Q: What does HSE06 on r2SCAN geometries give for an In atom (bonded to 5 O; to 6 O without the defect; 3.72 Å from the defect) at an O vacancy (charge +2; the missing O was bonded to 3 In and 1 Zn; nearest metals Zn at 1.7 Å, In at 2.2 Å, In at 2.3 Å, Ga at 3.1 Å and Ga at 3.3 Å) in amorphous form of InGaZnO4 (remark: such values missed their lab check, which had only other elements; a learned potential made the glass; includes a lasting rearrangement of the glass)?
A: The ¹¹⁵In C_Q is -329 MHz.